compound  space group  theory  result
ordered Ge<sub>0.3125</sub>Si<sub>0.6875</sub>  P1  r2SCAN  elastic stiffness C44 61.9 GPa; elastic stiffness C55 68.5 GPa; elastic stiffness C66 59.7 GPa; elastic stiffness C14 -1.8 GPa; elastic stiffness C15 -2.6 GPa; elastic stiffness C16 -13.1 GPa
Ra<sub>2</sub>PtScO<sub>6</sub> (radium platinum scandium oxide)  Fm-3m  r2SCAN  V<sub>zz</sub>(Ra) 0.00 ×10²¹ V/m²; V<sub>zz</sub>(Pt) 0.00 ×10²¹ V/m²; V<sub>zz</sub>(Sc) 0.00 ×10²¹ V/m²; V<sub>zz</sub>(O) 11.9 ×10²¹ V/m²; oxygen electric field gradient (EFG) asymmetry parameter 0.00; size of the O NMR quadrupolar coupling C<sub>Q</sub> 7.38 MHz
SrCaCdBiAs  Cmc2<sub>1</sub>  r2SCAN+rVV10  E above hull 0.0 meV/atom; cohesive energy (E<sub>coh</sub>) 3.23 eV per atom; crystallographic density D<sub>x</sub> 5.95 g cm⁻³; formation energy with SOC -1.003 eV per atom
intermetallic Pd<sub>6</sub>AuSn<sub>2</sub>  C2/m  r2SCAN  volume 16.3 Å³ per atom
C8H2O4F4·2H2O  P21/c  r2SCAN+rVV10  energy separation between the two highest valence bands 0.10 eV
BaRhIrSi<sub>2</sub> (barium rhodium iridium silicide)  I-4m2  r2SCAN  total DOS at the Fermi energy calculated with SOC 0.22 per eV per atom
NaYCdF<sub>6</sub> (sodium yttrium cadmium fluoride)  P3  r2SCAN shifted to the HSE06 gap  refractive index extrapolated to infinite wavelength 1.54; high-frequency relative permittivity 2.37; n(589 nm) 1.55; long-wavelength birefringence 0.012; optical birefringence at 589 nm 0.012; Abbe number 89
Sc<sub>6</sub>HfS<sub>8</sub> (scandium hafnium sulfide)  Fm-3m  r2SCAN  minimum Sc–S interatomic distance 2.59 Å; minimum Hf–S interatomic distance 2.60 Å